aqueous conversion of [CaCl(H2O)6]⁺ (pentagonal bipyramidal, singlet) to [CaCl(H2O)5]⁺ (octahedral, singlet), water gained or lost referenced to the liquid by ωB97M-V/SMD//B3LYP-D4 with 12 explicit outer waters and a learned potential's vibrations (remark: not checked against measurements; unsure by about 10 kJ/mol) → standard free energy change ΔG° at 25 °C 10.0 kJ mol⁻¹
the gas-phase dissociative electron attachment e⁻ + BH2(SMe) → BH(SMe) + H⁻ by B2GP-PLYP-D3(BJ)//ωB97X-D3(BJ) (remark: not checked against measurements) → thermochemical threshold at 0 K 3.82 eV
hexagonal SiC in P6_3mc, (0001) cleavage with H occupying interstitial sites on the fracture plane, 4H stacking, 2 H per primitive (1×1) surface cell (24.4 per nm²), neutral supercell, separated between atomic planes initially 1.89 Å apart, one half ending in Si and the other in C by r2SCAN+rVV10 on r2SCAN geometries (remark: not checked against measurements; may depend on the slab's thickness; the guests by themselves already part the crystal) → change in relaxed work of separation per H atom (bulk-to-surface segregation energy, negative if embrittling) -1.84 eV, relaxed (W_sep − W_sep,pure)/W_sep,pure -96.7 %, relaxed work of separation W_sep (both surfaces combined) 0.246 J/m²
reaction Cu(P(CH3)3)(Cp)* + O* → Cu(cyclo[CCHCHCHCH])(P(CH3)3)* + OH* on Cu(111) by RPBE//rev-vdW-DF2 (remark: a lower minimum lies just before the saddle) → transition-state energy relative to the separately adsorbed reactants 0.59 eV